DFT results

r²SCAN with a full core hole gives an O atom (neighbours Ga at 1.93 Å (which has 4 O), In at 2.08 Å (5 O), In at 2.22 Å (6 O), In at 2.32 Å (6 O); 2.05 Å from the defect) at an O vacancy (charge +2; the missing O was bonded to 4 In; nearest metals In at 2.1 Å, In at 2.2 Å, In at 2.5 Å, In at 2.7 Å and Ga at 3.7 Å) in indium gallium oxide (amorphous, 1 In per 1 Ga) (1 eV broadening, energy scale calibrated to ZnO's measured peak) (remark: such values missed their lab check; a learned potential made the glass) an E_onset (O K-edge, σ = 0.25 Mb) of 532.20 eV, an O K-edge XAS centroid (528–548 eV) of 538.43 eV, an O K-edge XAS peak position (1st of 3 peaks) of 534.3 eV, an energy of the 2nd of 3 maxima in the oxygen K-edge X-ray absorption spectrum of 537.4 eV and a position of the 3rd of 3 oxygen K-edge X-ray absorption peaks of 545.5 eV. r²SCAN with a full core hole predicts that an O atom (neighbours Ga at 1.91 Å (which has 4 O), Zn at 1.98 Å (4 O), Zn at 2.06 Å (4 O), In at 2.27 Å (5 O); 2.33 Å from the defect) at an O vacancy (charge +2; the missing O was bonded to 1 Ga and 2 Zn; nearest metals Zn at 2.2 Å, Ga at 2.3 Å, Zn at 2.5 Å, Zn at 3.1 Å and Ga at 3.7 Å) in amorphous InGaZnO4 of low density (5.53 g/cm³) (1 eV broadening, energy scale calibrated to ZnO's measured peak) (remark: such values missed their lab check; a learned potential made the glass) has an E_onset (O K-edge, σ = 0.25 Mb) of 532.67 eV, an O K-edge XAS centroid (528–548 eV) of 538.25 eV, an O K-edge XAS peak position (1st of 2 peaks) of 534.5 eV and an energy of the 2nd of 2 maxima in the oxygen K-edge X-ray absorption spectrum of 543.6 eV. LAK with a full core hole on r²SCAN geometries predicts that an O atom (neighbours Ga at 1.93 Å (which has 4 O), Zn at 1.96 Å (3 O), Zn at 1.97 Å (4 O), In at 2.25 Å (6 O); 2.26 Å from the defect) at an O vacancy (charge 0; the missing O was bonded to 2 In, 1 Ga and 1 Zn; nearest metals Zn at 1.8 Å, In at 1.8 Å, Ga at 2.3 Å, In at 2.6 Å and Zn at 3.3 Å) in amorphous In-Ga-Zn-O (In:Ga:Zn = 1:3:6) (1 eV broadening, energy scale calibrated to ZnO's measured peak) (remark: such values missed their lab check; a learned potential made the glass; it may ionize in a larger cell) has an E_onset (O K-edge, σ = 0.25 Mb) of 532.07 eV, an O K-edge XAS centroid (528–548 eV) of 538.68 eV, an O K-edge XAS peak position (1st of 4 peaks) of 534.7 eV, an energy of the 2nd of 4 maxima in the oxygen K-edge X-ray absorption spectrum of 538.1 eV, a position of the 3rd of 4 oxygen K-edge X-ray absorption peaks of 541.8 eV and an energy of the 4th of 4 peaks in the oxygen K-edge X-ray absorption spectrum of 546.0 eV. r²SCAN with a full core hole gives an O atom (neighbours In at 2.09 Å (which has 5 O), In at 2.11 Å (5 O), In at 2.15 Å (5 O); 1.93 Å from the defect) at an O vacancy (charge +2; the missing O was bonded to 4 In; nearest metals In at 2.1 Å, In at 2.4 Å, In at 2.5 Å, In at 2.6 Å and Zn at 3.7 Å) in amorphous In-Ga-Zn oxide (In:Ga:Zn = 5:1:3) (1 eV broadening, energy scale calibrated to ZnO's measured peak) (remark: such values missed their lab check; a learned potential made the glass) an E_onset (O K-edge, σ = 0.25 Mb) of 531.08 eV, an O K-edge XAS centroid (528–548 eV) of 538.21 eV, an O K-edge XAS peak position (1st of 3 peaks) of 532.7 eV, an energy of the 2nd of 3 maxima in the oxygen K-edge X-ray absorption spectrum of 536.3 eV and a position of the 3rd of 3 oxygen K-edge X-ray absorption peaks of 540.7 eV. r²SCAN with a full core hole predicts that an O atom (neighbours Ga at 1.85 Å (which has 4 O), Zn at 1.95 Å (4 O), In at 2.09 Å (4 O); 3.35 Å from the defect) at an O vacancy (charge 0; the missing O was bonded to 1 In, 2 Ga and 1 Zn; nearest metals Ga at 1.6 Å, In at 1.6 Å, Zn at 1.9 Å, Ga at 3.2 Å and Ga at 3.2 Å) in amorphous In-Ga-Zn-O (In:Ga:Zn = 1:2:1) (1 eV broadening, energy scale calibrated to ZnO's measured peak) (remark: such values missed their lab check; a learned potential made the glass; includes a lasting rearrangement of the glass) has an E_onset (O K-edge, σ = 0.25 Mb) of 532.01 eV, an O K-edge XAS centroid (528–548 eV) of 538.40 eV and a photon energy hν of the single maximum in the O K-edge photoabsorption cross-section of 536.3 eV. LAK with a full core hole on r²SCAN geometries predicts that an O atom (neighbours Ga at 1.84 Å (which has 4 O), In at 2.09 Å (5 O), In at 2.16 Å (6 O)) in amorphous In-Ga-Zn-O (In:Ga:Zn = 1:3:2) (defect-free, quenched sample 3, 1 eV broadening, energy scale calibrated to ZnO's measured peak) (remark: such values missed their lab check; a learned potential made the glass) has an E_onset (O K-edge, σ = 0.25 Mb) of 531.77 eV, an O K-edge XAS centroid (528–548 eV) of 538.62 eV, an O K-edge XAS peak position (1st of 6 peaks) of 533.1 eV, an energy of the 2nd of 6 maxima in the oxygen K-edge X-ray absorption spectrum of 535.1 eV, a position of the 3rd of 6 oxygen K-edge X-ray absorption peaks of 537.0 eV and an energy of the 4th of 6 peaks in the oxygen K-edge X-ray absorption spectrum of 538.9 eV. LAK with a full core hole on r²SCAN geometries gives an O atom (of a hydroxyl; neighbours Zn at 2.02 Å (which has 4 O), In at 2.25 Å (5 O), In at 2.40 Å (5 O); H at 0.992 Å; 0.99 Å from the defect) at interstitial H (charge +1; as a hydroxyl; nearest metals Zn at 2.5 Å, In at 2.6 Å, Ga at 2.6 Å, In at 2.7 Å and In at 3.0 Å) in amorphous In-Ga-Zn-O (In:Ga:Zn = 4:1:1) (1 eV broadening, energy scale calibrated to ZnO's measured peak) (remark: such values missed their lab check; a learned potential made the glass) an E_onset (O K-edge, σ = 0.25 Mb) of 533.45 eV, an O K-edge XAS centroid (528–548 eV) of 539.16 eV, an O K-edge XAS peak position (1st of 2 peaks) of 535.4 eV and an energy of the 2nd of 2 maxima in the oxygen K-edge X-ray absorption spectrum of 537.5 eV. r²SCAN with a full core hole gives an O atom (neighbours In at 2.15 Å (which has 6 O), In at 2.17 Å (5 O), In at 2.22 Å (6 O), Zn at 2.34 Å (5 O)) in amorphous In-Ga-Zn oxide (In:Ga:Zn = 5:1:6) (defect-free, quenched sample 1, 1 eV broadening, energy scale calibrated to ZnO's measured peak) (remark: such values missed their lab check; a learned potential made the glass) an E_onset (O K-edge, σ = 0.25 Mb) of 531.15 eV, an O K-edge XAS centroid (528–548 eV) of 538.03 eV, an O K-edge XAS peak position (1st of 3 peaks) of 532.8 eV, an energy of the 2nd of 3 maxima in the oxygen K-edge X-ray absorption spectrum of 537.7 eV and a position of the 3rd of 3 oxygen K-edge X-ray absorption peaks of 539.8 eV. LAK with a full core hole on r²SCAN geometries predicts that an O atom (of a hydroxyl; neighbours Ga at 2.12 Å (which has 6 O), In at 2.18 Å (6 O), In at 2.33 Å (6 O); H at 0.978 Å; 0.98 Å from the defect) at interstitial H (charge +1; as a hydroxyl; nearest metals In at 2.6 Å, In at 2.8 Å, Ga at 2.8 Å, In at 2.9 Å and Ga at 3.1 Å) in amorphous In-Ga-Zn oxide (In:Ga:Zn = 2:1:1) (1 eV broadening, energy scale calibrated to ZnO's measured peak) (remark: such values missed their lab check; a learned potential made the glass) has an E_onset (O K-edge, σ = 0.25 Mb) of 533.69 eV, an O K-edge XAS centroid (528–548 eV) of 539.28 eV and a photon energy hν of the single maximum in the O K-edge photoabsorption cross-section of 535.8 eV. LAK with a full core hole on r²SCAN geometries gives an O atom (neighbours Zn at 1.91 Å (which has 3 O), Zn at 2.06 Å (5 O), Zn at 2.13 Å (5 O), In at 2.16 Å (5 O)) in amorphous In-Zn oxide (In:Zn = 1:3) (defect-free, quenched sample 4, 1 eV broadening, energy scale calibrated to ZnO's measured peak) (remark: such values missed their lab check; a learned potential made the glass) an E_onset (O K-edge, σ = 0.25 Mb) of 531.78 eV, an O K-edge XAS centroid (528–548 eV) of 538.23 eV, an O K-edge XAS peak position (1st of 4 peaks) of 533.0 eV, an energy of the 2nd of 4 maxima in the oxygen K-edge X-ray absorption spectrum of 535.4 eV, a position of the 3rd of 4 oxygen K-edge X-ray absorption peaks of 537.6 eV and an energy of the 4th of 4 peaks in the oxygen K-edge X-ray absorption spectrum of 543.6 eV.